Calculated properties

optB88-vdW//rev-vdW-DF2 predicts that the reaction SiH3SiH2SiH2* → SiH2SiH2* + SiH3* on Si-terminated C54-TiSi2(111) (remark: the same calculation in rev-vdW-DF2 missed its lab check) has a forward barrier Ea,fwd, referenced to the adsorbed reactant of 0.52 eV.

HSE06 hybrid DFT predicts that Si dangling-bond defect of the N_2O≡Si type near the interface of Si2N2O on Si(001) (3.5 Å into the amorphous Si2N2O from interface 1, total charge 0, reaction: Si• + HCl → Si-Cl + H) (remark: one path at one site in one model; an end point may not be fully relaxed; the path dips below its start; not checked against measurements) has an EIS − E(DB⁰) − E(HCl, gas) of 1.26 eV.

r²SCAN+rVV10 predicts that HCl adsorbed on the hydroxylated bixbyite Y2O3 (111) surface (3.1 bridging OH nm⁻²) (coverage 0.52 per nm², reacted: split into Cl (on Y) and H (on O), 1 Cl-H bond opened) (remark: not checked against measurements; other products may be lower) has a reactive adsorption energy from the gas (negative if exothermic) of -2.88 eV.

rev-vdW-DF2 predicts that a 5-layer stack of MoS2 in AbA CaC BcB CbC BcB stacking (sites lettered from the bottom, anions in capitals) (remark: not checked against measurements) has a separation of the closest atomic planes of layers 1 and 2 (numbered bottom to top) of 3.017 Å, a separation of the closest atomic planes of layers 2 and 3 (numbered bottom to top) of 3.017 Å, a separation of the closest atomic planes of layers 3 and 4 (numbered bottom to top) of 3.041 Å and a separation of the closest atomic planes of layers 4 and 5 (numbered bottom to top) of 3.042 Å.